Formula; Space group; Case; Theory; Remark; Result; expt.
LiNbO3-type MgTiO3; R3c; uniaxial strain ∥ [0001]: -0.5%; PET-OMAD-S (machine-learned potential); -; "orientation-averaged phonon thermal conductivity at 300 K 11.15 W/mK; lattice thermal conductivity κ⊥ (normal to c) at 300 K 11.25 W/mK; c-axis lattice thermal conductivity at 300 K 10.95 W/mK; κl,avg (300 K, no isotope scattering) 11.26 W/mK"; unstrained MgTiO3 (R-3): thermal conductivity = 6.7 W/(m K) (ceramic, 298 K, 1.7% porosity), thermal conductivity = 7.53 W/(m K) (commercial dielectric ceramic grade)
SnSi4Ge2C; Pm; -; hybrid DFT (HSE06); -; calculated electronic band gap 0.00 eV; -
Hf2GeSiO8; C2/m; -; r2SCAN+rVV10; -; electron band mass 0.43 mₑ; -
Nb6WAl; Cmmm; -; hybrid DFT (HSE06); -; lowest optical-branch frequency at the BZ center (negative for an imaginary mode) 131.8 cm^-1; -
Ti3IrRhIn3; P-6; -; hybrid DFT (HSE06); -; heat of formation -0.64 eV/atom; -
MgCd2SeSTe; Cm; +1% biaxial strain in the (001) plane; vdW-DF2; -; average volume per atom 31.8 Å^3/atom; -
Ca2BiNbO6; C2/m; -; MACE-MPA-0 (machine-learned potential); -; average volume per atom 14.4 Å^3/atom; -
Ca2MgH6; P-3m1; -; DFT (PBEsol); doubtful; electron band mass 0.43 mₑ; -
MoFe2Al; Fm-3m; -; DFT (PBEsol); not the ground state; net spin moment 0.20 Bohr magnetons per atom; -
PdPt7Ge2; Cm; -; hybrid DFT (HSE06); doubtful; electronic density of states near the Fermi level (within about 0.2 eV) 0.436 states/eV per atom; -
Be3ZnS2Se2; R3m; -4.5% biaxial strain in the (0001) plane; TM; -; calculated direct gap Eg,dir 1.948 eV; -
Cu2Ag; P-3m1; -; EAM (force field); -; average volume per atom 14.0 Å^3/atom; -